YGeBi (space group Cmcm) by r2SCAN meta-GGA → formation energy -0.7 eV per atom
tetragonal MgInCu (space group P4/nmm) by HSE06 hybrid DFT (remark: doubtful: it includes the strain energy of another functional's geometry) → formation energy -0.1 eV per atom
BaSr3Cd2Sb4 (space group Cm) by HSE06 hybrid DFT → formation energy -1.0 eV per atom
trigonal SnHgS₂ (space group P3m1) by DFT (PBEsol) (remark: doubtful: it relaxed to a cell whose proportions differ from the given one's by over 8%) → formation energy -0.3 eV per atom
orthorhombic RbCN (space group Pmmn) by r2SCAN meta-GGA → formation energy -0.4 eV per atom [experiment: RbCN (Fm-3m): formation enthalpy -117 kJ/mol (298.15 K)]
hexagonal TiPtSi (space group P6̄2m) by r2SCAN+rVV10 (remark: doubtful: it includes the strain energy of another functional's geometry) → formation energy -1.0 eV per atom
cubic TiMoNbIr (space group F4̄3m) by r2SCAN+SOC → formation energy -0.4 eV per atom
tetragonal Zr₂TiSn (space group P4/mmm) by r2SCAN meta-GGA → formation energy -0.3 eV per atom
trigonal Ga₅AlSb₆ (space group P31m) by r2SCAN+SOC (remark: doubtful: it includes the strain energy of another functional's geometry) → formation energy -0.2 eV per atom
monoclinic Ca₄TeSBr₂ (space group P2/m) by optPBE-vdW → formation energy -1.8 eV per atom
monoclinic ordered MgZnSn₀.₅Ge₀.₅O₄ (space group C2/m) by MACE-MPA-0+D3(BJ) (machine-learned potential) → formation energy -2.1 eV per atom
Mo4ZnAlC2 (space group P-6m2) by r2SCAN meta-GGA → formation energy -0.1 eV per atom
BaMg2Ag2 (space group I4/mmm) by PET-MAD-S 1.6 (machine-learned potential) → formation energy -0.2 eV per atom
cubic BaSrSi (space group F4̄3m) by HSE06 hybrid DFT → formation energy -0.4 eV per atom
orthorhombic SrZnPd₄ (space group Cmmm) by r2SCAN meta-GGA → formation energy -0.6 eV per atom
monoclinic ordered InSbTe₁.₅Se₁.₅ (space group Pm) by r2SCAN+D3(BJ) → formation energy -0.4 eV per atom
tetragonal ordered LaMn₂Al₁.₅Ga₀.₅C (space group I4mm) by r2SCAN meta-GGA → formation energy -0.3 eV per atom
hexagonal Ti₄AlO₂S (space group P6̄m2) by RPA@r2SCAN → formation energy -1.7 eV per atom
monoclinic ordered Zr₀.₅Ti₀.₅W₂Mo₃ (space group C2/m) by HSE06 hybrid DFT → formation energy 0.0 eV per atom
In2AlGa3N6 (space group P1) by r2SCAN meta-GGA (remark: doubtful: two programs disagree under PBEsol) → formation energy -0.6 eV per atom
monoclinic InGeP (space group Cm) by HSE06 hybrid DFT (remark: doubtful: it includes the strain energy of another functional's geometry) → formation energy 0.3 eV per atom
Al4N2PAs (space group R3m) by DFT (PBEsol) → formation energy -0.6 eV per atom
ZrMoGeS6 (space group P3m1) by rVV10 → formation energy -0.9 eV per atom
monoclinic WTaGeSi₃ (space group Cm) by r2SCAN meta-GGA → formation energy -0.3 eV per atom
orthorhombic Rb₂GeAs₂ (space group Ibam) by rev-vdW-DF2 (remark: doubtful: it includes the strain energy of another functional's geometry) → formation energy -0.4 eV per atom
LiYAl4 (space group P-3m1) by vdW-DF3-opt2 (remark: doubtful: it includes the strain energy of another functional's geometry) → formation energy -0.3 eV per atom
Hf2ZnNi3Al2 (space group P-4m2) by HSE06 hybrid DFT → formation energy -0.5 eV per atom
ZrMoNi2Ge4 (space group P4mm) by DFT (PBEsol) → formation energy -0.4 eV per atom
tetragonal Ti₄IrAg (space group P4/mmm) by r2SCAN meta-GGA → formation energy -0.4 eV per atom
trigonal Pb₂CdS₂Se (space group P3̄m1) by HSE06 hybrid DFT → formation energy -0.6 eV per atom
orthorhombic In₃Ga₂AlP₆ (space group Pmm2) by r2SCAN meta-GGA → formation energy -0.5 eV per atom
monoclinic MgZn₂Se₃ (space group Cm) by r2SCAN+D3(BJ) → formation energy -1.0 eV per atom